First-principles data

Task: estimate the PBEsol result for Sn<sub>8</sub>AuNi (C222) (-1.2% (100) biaxial strain).
Answer: density of states within about 0.2 eV of the Fermi energy 0.380 states/eV per atom, E<sub>strain</sub> 2.680 meV/atom and average of the two in-plane principal stresses (tension taken as positive) -1.475 GPa

Task: estimate the PET-OMAD-S (machine-learned potential) result for GeSi2 (P3m1).
Answer: formation energy 0.0 eV per atom

Q: What does PBEsol give for Al<sub>2</sub>Fe<sub>6</sub>C (P4/mmm)?
A: The formation energy is -0.2 eV per atom.

Task: estimate the GFN1-xTB (tight binding) result for Mo<sub>3</sub>WS<sub>2</sub>Se<sub>6</sub> (P3m1) (remark: doubtful: it relaxed to a cell whose proportions differ from the given one's by over 8%).
Answer: mean atomic volume 19 Å3/atom